| compound | space group | case | method | remark | result |
|---|---|---|---|---|---|
| SrPdNiSb2 | P4/nmm | neutral Ni-on-Pd antisite, 30-atom cell | rMS-RPBEl | - | DOS within ~0.4 eV of EF 0.544 states/eV per atom |
| Ti4Fe3Ni | Pmmm, No. 47 | - | PBEsol | - | DOS within ~0.4 eV of EF 0.796 states/eV per atom |
| Zr3AlC2 MAX phase | P63/mmc | - | MS0 | - | DOS within ~0.4 eV of EF 0.271 states/eV per atom |
| Fe4CoGe2 | R-3m, No. 166 | neutral vacancy on the Ge sublattice, 28-atom simulation cell | r2SCAN+rVV10 | - | DOS within ~0.4 eV of EF 0.671 states/eV per atom; degree of spin polarisation around EF -44.29 %; maximum atom-resolved spin moment 2.885 μ_B |
| Au5Ag | P4/mmm | neutral Au vacancy (site 2 of 3), 24-atom cell | LDA | - | DOS within ~0.4 eV of EF 0.310 states/eV per atom |
| NiAs-type aluminum arsenide | P63/mmc, No. 194 | - | HSE06 | - | DOS within ~0.4 eV of EF 0.158 states/eV per atom |
| tantalum carbide (TaC) | I4/mmm, No. 139 | with -1.6% equibiaxial strain applied parallel to (001) | r2SCAN | - | DOS within ~0.4 eV of EF 0.286 states/eV per atom |
| americium antimonide (AmSb) | R-3m, No. 166 | La substituting for Am, 1 of 14 replaced | HSE06 | - | DOS within ~0.4 eV of EF 0.420 states/eV per atom; degree of spin polarisation around EF 17.51 %; total spin moment per cell 6.371 μ_B; maximum atom-resolved spin moment 6.440 μ_B |
| ordered Hf0.2Zr0.4Ti0.4N | I4mm, No. 107 | neutral vacancy on the Ti sublattice (site 1 of 2), 50-atom simulation cell | r2SCAN | - | DOS within ~0.4 eV of EF 0.348 states/eV per atom |
| HfZrCS | P-3m1, No. 164 | Se substituting for S, 1 of 8 replaced | SG4 | - | DOS within ~0.4 eV of EF 0.217 states/eV per atom |
| TaMo4CN4 | P3m1 | Cr substituting for Mo (site 1 of 4), 6.25% Cr | PBEsol | - | DOS within ~0.4 eV of EF 0.404 states/eV per atom; degree of spin polarisation around EF 8.25 %; total spin moment per cell 1.735 μ_B; maximum atom-resolved spin moment 1.676 μ_B |
| SnSi6C | P3m1, No. 156 | neutral vacancy on the Si sublattice (site 2 of 6), 32-atom simulation cell | LDA | - | DOS within ~0.4 eV of EF 0.211 states/eV per atom |
| Ca2Rh4NiB4 | Fmmm, No. 69 | - | PBEsol | doubtful: the average over energy may be far from the value at the Fermi level itself, and can even change the other way | DOS within ~0.4 eV of EF 0.190 states/eV per atom |
| Hf4SSe6Te | P3m1 | - | HSE06+D3(BJ) | - | DOS within ~0.4 eV of EF 0.103 states/eV per atom |
| LaRhNiSnAs | P4/nmm, No. 129 | - | r2SCAN | - | DOS within ~0.4 eV of EF 0.621 states/eV per atom |
| Nb3FeCu | Fmmm, No. 69 | - | PBEsol | - | DOS within ~0.4 eV of EF 1.096 states/eV per atom |
| ordered Hf0.625Ti0.375C | Cm, No. 8 | - | r2SCAN-L | - | DOS within ~0.4 eV of EF 0.148 states/eV per atom |
| ordered Zr0.5Ti0.5SeTe | - | P substituting for Te (site 4 of 4) in a sheet, 1 of 12 replaced | PBEsol | - | DOS within ~0.4 eV of EF 0.332 states/eV per atom |
| La2Y2PtCu3 | Pmm2, No. 25 | - | vdW-DF2 | - | DOS within ~0.4 eV of EF 0.951 states/eV per atom; formation energy referenced to the Pmm2 phases of Y4PtCu3 and La4PtCu3 20.62 meV/atom |
| Co3Ni4 | I4/mmm, No. 139 | Ag substituting for Ni (site 2 of 2), Ag doping level: 25% | BLYP | - | DOS within ~0.4 eV of EF 1.132 states/eV per atom; degree of spin polarisation around EF -69.12 %; total spin moment per cell 6.821 μ_B; maximum atom-resolved spin moment 1.684 μ_B |
| Pd6S | P-31c | Sn substituting for Pd, 1 in 36 | PBEsol | - | DOS within ~0.4 eV of EF 0.608 states/eV per atom |
| Hf4RhCu | P4/mmm, No. 123 | Fe substituting for Cu, 1 of 4 replaced | HSE12 | - | DOS within ~0.4 eV of EF 0.443 states/eV per atom |
| Ti3MoSi4 | Cmc21, No. 36 | Ge substituting for Si (site 3 of 3), Ge doping level: 12.5% | HSEsol | - | DOS within ~0.4 eV of EF 0.434 states/eV per atom |
| Nb2GaB | P63/mmc, No. 194 | - | revTPSS | - | DOS within ~0.4 eV of EF 0.306 states/eV per atom |
| Mg2Rh | C2/m, No. 12 | - | PBEsol | - | DOS within ~0.4 eV of EF 0.339 states/eV per atom |
| BaAgPdZn2 | F222, No. 22 | - | r2SCAN+SOC | - | DOS within ~0.4 eV of EF 0.427 states/eV per atom |
| HfNiGa | P-62m, No. 189 | Zn substituting for Ga, 1 of 9 replaced | HISS | - | DOS within ~0.4 eV of EF 0.255 states/eV per atom |
| Fe2Co3Ga | C2/m | - | PBEsol | - | DOS within ~0.4 eV of EF 0.845 states/eV per atom; degree of spin polarisation around EF -48.78 %; maximum atom-resolved spin moment 2.544 μ_B |
| Y2Ir3Ga | P63/mmc, No. 194 | Si substituting for Ga, 1 of 6 replaced | r2SCAN+SOC | - | DOS within ~0.4 eV of EF 0.604 states/eV per atom |
| NbTe3 | - | Ta substituting for Nb in a sheet, 1 of 8 replaced | r2SCAN | - | DOS within ~0.4 eV of EF 0.413 states/eV per atom |
| Nb3S4 | P-3m1, No. 164 | - | rVV10 | - | DOS within ~0.4 eV of EF 0.344 states/eV per atom |
| Sn2Pb3HgSe6 | C2/m | - | PBEsol | - | DOS within ~0.4 eV of EF 0.210 states/eV per atom |